DFT results

r²SCAN run on Bi4PdRh (P2/m) (remark: doubtful: the cell and its end members may not have kept one structure) finished: energy of mixing from Bi2Pd and Bi2Rh in the I4/mmm structure = -17.21 meV/atom